First-principles data

According to PBE+U, cesium magnesium nickel fluoride (Cs2MgNiF6) (P4/mmm) has a formation enthalpy of -3.01 eV atom⁻¹.

According to PET-OMAD-S (machine-learned potential), Ti2Si4C5 (R-3m) (remark: doubtful: it includes the strain energy of another functional's geometry) has a formation enthalpy of -0.28 eV atom⁻¹.

At the r²SCAN+rVV10 level, orthorhombic tungsten ditelluride (remark: doubtful: it includes the strain energy of another functional's geometry) shows a formation enthalpy of -0.09 eV atom⁻¹. Measurements on it find a formation enthalpy of -38 kJ/mol (single crystal, 298.15 K, fluorine combustion calorimetry).

According to LDA, BaTaNO2 (P4/mmm) (remark: doubtful: it includes the strain energy of another functional's geometry) has a formation enthalpy of -2.69 eV atom⁻¹.

According to PBEsol, AuCuAl4 (Cccm) has a formation enthalpy of -0.22 eV atom⁻¹.

At the r2SCAN level, strontium hafnium zirconium oxide (Sr2HfZrO6) (P4/mmm) (remark: doubtful: it includes the strain energy of another functional's geometry) shows a formation enthalpy of -3.66 eV atom⁻¹.

According to MACE-MPA-0 (machine-learned potential), Sb4O5S5 (P-1) has a formation enthalpy of -0.51 eV atom⁻¹.

At the PBEsol level, ordered Sn0.4375Ge0.1875Si0.375 (Pm) shows a formation enthalpy of 0.15 eV atom⁻¹.

At the LDA level, ordered In0.5Ga0.5Sb (P3m1) shows a formation enthalpy of -0.09 eV atom⁻¹.

At the LDA level, FeBiAsS (P4/nmm) (remark: doubtful: it includes the strain energy of another functional's geometry) shows a formation enthalpy of 0.09 eV atom⁻¹.

According to revPBE+D3(BJ), Li2CaMgP2O8 (P-3) (remark: doubtful: it includes the strain energy of another functional's geometry) has a formation enthalpy of -2.57 eV atom⁻¹.

At the SevenNet-0 (machine-learned potential) level, titanium chromium carbide (TiCrC) (P3m1) shows a formation enthalpy of -0.45 eV atom⁻¹.

At the r2SCAN level, cadmium chloride (CdCl2) (Pnnm) shows a formation enthalpy of -1.33 eV atom⁻¹. When CdCl2 (C19, R-3m) is measured, the formation enthalpy is -391.5 kJ/mol (298.15 K).

At the PBE+D3 level, Al2CS (R3m) (remark: doubtful: it includes the strain energy of another functional's geometry) shows a formation enthalpy of -0.52 eV atom⁻¹.

According to LDA, strontium aluminum zirconium oxide (SrAl2ZrO6) (R32) (remark: doubtful: it includes the strain energy of another functional's geometry) has a formation enthalpy of -3.47 eV atom⁻¹.

At the MACE-MPA-0+D3(BJ) (machine-learned potential) level, NaBaZrBiO6 (P4_2/mmc) shows a formation enthalpy of -2.38 eV atom⁻¹.

At the PBE+D3(BJ) level, GaAlS3 (R-3) (remark: doubtful: it includes the strain energy of another functional's geometry) shows a formation enthalpy of -0.93 eV atom⁻¹.

According to PBE+D3(BJ), ZnCdTe2 (P-4m2) has a formation enthalpy of -0.34 eV atom⁻¹.

At the PET-OMAD-S (machine-learned potential) level, CdZnSSe (R3m) shows a formation enthalpy of -0.66 eV atom⁻¹.

According to LDA, Ge2Ga2Se5 (P-3m1) has a formation enthalpy of -0.34 eV atom⁻¹.

At the SevenNet-0 (machine-learned potential) level, MgMn5S3Se3 (P3m1) shows a formation enthalpy of -0.59 eV atom⁻¹.

According to PBE, ZrMoSe8 (P422) has a formation enthalpy of -0.54 eV atom⁻¹.

At the SevenNet-0 (machine-learned potential) level, GeSb2Se4 (I-4m2) shows a formation enthalpy of -0.18 eV atom⁻¹.

According to PBEsol, ordered ZnSe0.75Te0.25 (Cm) has a formation enthalpy of -0.58 eV atom⁻¹.